With optPBE-vdW, we obtain for the (001) surface of Pd7Cu4In in P-1 (6.6 Å film) (remark: doubtful: it includes the strain energy of another functional's geometry) a surface formation energy of 1.4 J/m².